- ZrTeSe$_4$ in P2/m: SevenNet-0+D3(BJ) (machine-learned potential) (remark: without LO-TO splitting) highest zone-center phonon frequency 221 cm⁻¹
- Sc5Pd4Al in P4/mmm: MACE-MPA-0 (machine-learned potential) (remark: without LO-TO splitting) highest zone-center phonon frequency 248 cm⁻¹